Ti4SiN3 (10-10) in P63/mmc / DFT-r2SCAN / adsorption energy of whole H2 in r2SCAN: -0.33 eV
Hf3GeN (130) in Cmcm / DFT-r2SCAN / adsorption energy of whole H2 in r2SCAN: -0.35 eV